DFT results

formula  theory  remark  result
gas-phase reaction TeMeF → TeMe + F  ωB97M(2)//PBE0-D3(BJ)  spin-orbit coupling is treated only roughly  DH_298 (bond dissociation enthalpy) 347.8 kJ/mol
gas-phase reaction SiI(NMe2)3 → SiI(NMe2)2 + NMe2  CCSD(T)//PBE0-D3(BJ)  not checked against measurements  DH_298 (bond dissociation enthalpy) 402.2 kJ/mol
gas-phase reaction Zn(CF3)Cl → Zn(CF3) + Cl  ωB97M-V//PBE0-D3(BJ)  -  DH_298 (bond dissociation enthalpy) 440.7 kJ/mol; ΔrG (298 K, 1 bar) 400 kJ/mol; ΔrG (500 K, 1 bar) 371 kJ/mol; ΔrG (700 K, 1 bar) 342 kJ/mol
gas-phase reaction TiMe(OMe)3 → TiMe(OMe)2 + OMe  ωB97M(2)//PBE0-D3(BJ)  not checked against measurements  DH_298 (bond dissociation enthalpy) 424.9 kJ/mol
the gas-phase reaction Ti(MeCp)(NH2)3 → Ti(MeCp)(NH2)2 + NH2  ωB97M-V//PBE0-D3(BJ)  not checked against measurements; unsure, as CCSD(T) disagrees  DH_298 (bond dissociation enthalpy) 298.3 kJ/mol; ΔrG (298 K, 1 bar) 249 kJ/mol; ΔrG (500 K, 1 bar) 216 kJ/mol; ΔrG (700 K, 1 bar) 184 kJ/mol
gas-phase reaction GeH2(CO) → GeH2 + CO  ωB97M-V//PBE0-D3(BJ)  not checked against measurements  DH_298 (bond dissociation enthalpy) 62.2 kJ/mol; ΔrG (298 K, 1 bar) 24 kJ/mol; ΔrG (500 K, 1 bar) -3 kJ/mol; ΔrG (700 K, 1 bar) -28 kJ/mol
gas-phase reaction BF3(CO) → BF3 + CO  ωB97M(2)//PBE0-D3(BJ)  this method missed its lab check; a ligand is only loosely held  DH_298 (bond dissociation enthalpy) 7.4 kJ/mol
gas-phase reaction SbCl2(SH) → SbCl2 + SH  CCSD(T)//PBE0-D3(BJ)  not checked against measurements  DH_298 (bond dissociation enthalpy) 249.2 kJ/mol